CrLi2Br4 (space group C2/m, No. 12), +1.6% (010) biaxial strain
functional: PBEsol+DMFT
theoretical band gap: 1.82 eV

C2CuN2Se2 (space group C2/m, No. 12), under 0.5 GPa
functional: HSE06+D3(BJ)
remark: doubtful
theoretical band gap: 0.22 eV